First-principles data

## cubic Pt3Al, Ge replacing Pt, 1 in 24
PBEsol results
density of states within about 0.4 eV of the Fermi level: 0.413 states/eV per atom

## tetragonal V-Fe-Ga compound VFe4Ga3 in I4/mmm, tetragonal, neutral vacant Ga site (site 2 of 2), 32-atom cell
r2SCAN results
remark: doubtful: it relaxed to a cell whose proportions differ from the given one's by over 8%
density of states within about 0.4 eV of the Fermi level: 0.673 states/eV per atom
spin polarisation near the Fermi level: -48.88 %
net spin moment of the cell: 32.57 μB
largest spin moment on one atom: 2.760 μB

## Ca3ZnAl3Sn2 in P31m
HISS results
density of states within about 0.4 eV of the Fermi level: 0.258 states/eV per atom

## MoSn3S4Te4 in Cm, neutral Mo interstitial, 24-atom cell
PBEsol results
density of states within about 0.4 eV of the Fermi level: 0.468 states/eV per atom

## tetragonal niobium manganese silicide Nb2MnSi2 in P4/mbm, tetragonal, Ge replacing Si, 1 in 12
r2SCAN results
remark: not the ground state
density of states within about 0.4 eV of the Fermi level: 0.420 states/eV per atom
spin polarisation near the Fermi level: 30.11 %
net spin moment of the cell: 18.15 μB
largest spin moment on one atom: 3.474 μB

## orthorhombic Ca-Au-Bi compound CaAuBi in Cmc2_1, orthorhombic, neutral vacant Ca site, 24-atom cell
HSE06 results
remark: doubtful: the average over energy may be far from the value at the Fermi level itself, and can even change the other way
density of states within about 0.4 eV of the Fermi level: 0.208 states/eV per atom

## SrCu2O3 in Pmmn, Ba substituting for Sr, 1 in 8
r2SCAN results
density of states within about 0.4 eV of the Fermi level: 0.296 states/eV per atom

## orthorhombic Pt-Pd-Al compound PtPdAl in Pnma, orthorhombic
r2SCAN results
density of states within about 0.4 eV of the Fermi level: 0.321 states/eV per atom

## tetragonal zirconium niobium carbide Zr4NbC5 in I4/mmm, tetragonal, W replacing Nb, 1 in 5
SG4 results
density of states within about 0.4 eV of the Fermi level: 0.240 states/eV per atom

## trigonal La-Pd-Zn compound La2Pd6Zn in P-3m1, trigonal
SOGGA11 results
density of states within about 0.4 eV of the Fermi level: 0.279 states/eV per atom

## Sn4S3Se2Te3 in Cm, Ga substituting for Sn (next to 3 S, 2 Se and 1 Te), 1 in 8
r2SCAN results
density of states within about 0.4 eV of the Fermi level: 0.191 states/eV per atom

## Ti2Sn3SSe9 in P1, neutral Sn vacancy (site 2 of 3), 30-atom cell
HSE06+D3(BJ) results
density of states within about 0.4 eV of the Fermi level: 0.234 states/eV per atom

## Nb7Ir6 in R-3m, neutral N interstitial, 52-atom cell
r2SCAN+SOC results
density of states within about 0.4 eV of the Fermi level: 0.758 states/eV per atom

## orthorhombic barium yttrium palladium antimonide Ba2YPd3Sb4 in C222, orthorhombic
PBEsol results
density of states within about 0.4 eV of the Fermi level: 0.378 states/eV per atom

## tetragonal Ti-Ru-Ir-Al compound Ti2Ru3IrAl2 in P4/mmm, tetragonal, neutral Ru on the Ti site, 32-atom cell
MS1 results
density of states within about 0.4 eV of the Fermi level: 0.353 states/eV per atom

## tetragonal Mo-Ru-Al compound MoRu4Al3 in I4/mmm, tetragonal, neutral vacant Mo site, 32-atom cell
r2SCAN results
remark: doubtful
density of states within about 0.4 eV of the Fermi level: 0.614 states/eV per atom